DFT results

When WMo3 (Fm-3m) is calculated with r2SCAN, the enthalpy of formation is 0.00 eV per atom. We ran r2SCAN on cubic lanthanum gallium oxide La3Ga5O12 (#230) and found that its proportion of heat-carrying phonon scattering due to four-phonon interactions in an r2SCAN BTE calculation at 300 K is 3.0 %. We ran PBEsol on a (001)-oriented surface of tetragonal strontium yttrium oxide SrY2O2 (#139) and found that its surface energy γ is 0.64 J/m2. We ran r2SCAN+rVV10 on rhombohedral zinc lead bismuth antimonide ZnPbBiSb (#160) and found that its crystallographic density D_x is 7.42 g/cm3, its energy above the convex hull of competing phases is 129 meV atom⁻¹, its crystal binding energy relative to isolated atoms is 2.43 eV per atom and its D(E_F) is 0.19 per eV per atom. When olivine-type CaGeMnO4 is calculated with r2SCAN+U, the crystallographic density D_x is 4.08 g/cm3 and the energy above the convex hull of competing phases is -16 meV atom⁻¹. We ran r2SCAN on the (103) surface of Ti6ON2 (P42/mnm) and found that its work function φ is 3.10 eV. When monoclinic ordered Ga0.25Al0.75N (#6) is calculated with ensemble Monte Carlo (on r2SCAN's valleys corrected by HSE06), the drop in electron drift velocity from its peak to its value at twice the peak field is 26 %, the peak drift velocity v_p of electrons is 2.67 10⁷ cm/s, the field strength at which the electron drift velocity rises to 90% of its maximum is 240 kV/cm, the electron drift mobility in the field direction from Monte Carlo simulation is 1300 cm2/V·s, the field strength at which the electron drift velocity v_d peaks is 370 kV/cm and the ensemble-averaged electron energy at a field strength of 300 kV/cm is 0.239 eV. When cubic intermetallic Ti4Ta3Ni (#229) is calculated with r2SCAN, the atomic volume is 16.4 Å^3/atom.